Simulation summary

| Formula | Space group | Case | Method | Formation energy [eV per atom] |
|---|---|---|---|---|
| GaAlBSb3 | Cc | P1 order with 71% unlike pairs | DFT (r2SCAN) | 0.02 |